Simulation summary

r2SCAN run on MoW4Ta2 (R-3m), ε = +1.6% along [0001], all other strain components zero (remark: without LO-TO splitting) finished: highest phonon wavenumber at q = 0 (without LO–TO splitting) = 236 1/cm
r2SCAN+D3(BJ) run on GaBiO3 (R-3) (remark: without LO-TO splitting) finished: highest phonon wavenumber at q = 0 (without LO–TO splitting) = 713 1/cm
MACE-MPA-0 (machine-learned potential) run on Sc2MgSi2 (P4/mbm) (remark: without LO-TO splitting) finished: highest phonon wavenumber at q = 0 (without LO–TO splitting) = 403 1/cm
PBEsol run on Cd5BeSe2Te4 (P3m1) (remark: without LO-TO splitting) finished: highest phonon wavenumber at q = 0 (without LO–TO splitting) = 452 1/cm
r2SCAN run on Zn3Mg2S2Te3 (R3m) (remark: without LO-TO splitting) finished: highest phonon wavenumber at q = 0 (without LO–TO splitting) = 362 1/cm
HSE06 run on Ba2Sc2O5 (C2/m) (remark: without LO-TO splitting) finished: highest phonon wavenumber at q = 0 (without LO–TO splitting) = 616 1/cm
SevenNet-l3i5 (machine-learned potential) run on Au2Pd (C2/m) (remark: without LO-TO splitting) finished: highest phonon wavenumber at q = 0 (without LO–TO splitting) = 144 1/cm
HSE06 run on GaPt5P (P4/mmm), -3% uniaxial deformation along [110] (remark: without LO-TO splitting) finished: highest phonon wavenumber at q = 0 (without LO–TO splitting) = 377 1/cm
r2SCAN run on Ag2CdGeSeTe3 (Cm) (remark: without LO-TO splitting) finished: highest phonon wavenumber at q = 0 (without LO–TO splitting) = 239 1/cm
HSE06 run on Ag4Nb (I4/m), biaxially strained by -2% in the (001) plane (remark: without LO-TO splitting) finished: highest phonon wavenumber at q = 0 (without LO–TO splitting) = 189 1/cm
PBEsol run on TaRb2CsSe4 (I-42m) (remark: without LO-TO splitting) finished: highest phonon wavenumber at q = 0 (without LO–TO splitting) = 268 1/cm
PBEsol run on Nb5TaN6 (P-6m2) (remark: without LO-TO splitting) finished: highest phonon wavenumber at q = 0 (without LO–TO splitting) = 666 1/cm
vdW-DF3-opt2 run on In2Mg6Sr (P4/mmm) (remark: without LO-TO splitting) finished: highest phonon wavenumber at q = 0 (without LO–TO splitting) = 237 1/cm
PET-OMat-S (machine-learned potential) run on Ni5Pt (Cmmm), lattice parameters set to CoNi5 values (remark: without LO-TO splitting) finished: highest phonon wavenumber at q = 0 (without LO–TO splitting) = 318 1/cm
r2SCAN+D3(BJ)-ATM run on Sr3TaVO8 (R3m) (remark: without LO-TO splitting) finished: highest phonon wavenumber at q = 0 (without LO–TO splitting) = 933 1/cm
PBEsol run on δ-WN (P-6m2), -1% biaxial strain in the (10-10) plane (remark: without LO-TO splitting) finished: highest phonon wavenumber at q = 0 (without LO–TO splitting) = 503 1/cm